Simulation summary

* C13H10BrClN2PdS (space group P-1): r²SCAN+rVV10 electron density-of-states effective mass 11 mₑ, electron effective density of states (Nc) at 300 K 8.7e+20 cm^-3, gap to the next-higher conduction band 0.11 eV, hole effective mass 5.9 mₑ, hole density-of-states effective mass 7.0 mₑ, valence band effective density of states N_v at 300 K 4.7e+20 cm^-3
* Sr6CaHf(BO3)6 (space group R-3): DFT (r2SCAN) electron density-of-states effective mass 0.97 mₑ, electron effective density of states (Nc) at 300 K 2.4e+19 cm^-3, gap to the next-higher conduction band 0.09 eV, hole effective mass 8.3 mₑ, hole density-of-states effective mass 16 mₑ, valence band effective density of states N_v at 300 K 1.7e+21 cm^-3